Q: What does HSE06 give for TiPb2PoO6 in C2/m, No. 12?
A: The total magnetic moment per atom is 0.00 μB/atom.

Task: estimate the Boltzmann equation in r2SCAN result for InYCaSrTe4 in P2/m, No. 10 (temperature: 300).
Answer: isotropic average of the lattice thermal conductivity tensor at 300 K (Boltzmann transport, r2SCAN meta-GGA) 1.85 W/m·K, 300 K lattice thermal conductivity (LTC) in the lowest-κ direction from r2SCAN Boltzmann transport calculations 1.64 W/m·K, r2SCAN Boltzmann-transport lattice thermal conductivity anisotropy (highest/lowest direction) at 300 K 1.24, mean relative phonon linewidth at 300 K (r2SCAN) 2.2 % and wave-like tunneling fraction of the lattice thermal conductivity at 300 K from the Boltzmann transport equation with r2SCAN 7.15 %

Q: What does r²SCAN give for Pt9Ti2Er in P4/mmm, No. 123?
A: The D_calc is 17.86 g/cc, the energy above the convex hull of competing phases is -6 meV/atom and the density of states at the Fermi level is 0.32 per eV per atom.

Q: What does r2SCAN+rVV10 give for Li15Mg9Pd11AgSn12 in P3m1?
A: The bulk elastic modulus is 77 GPa.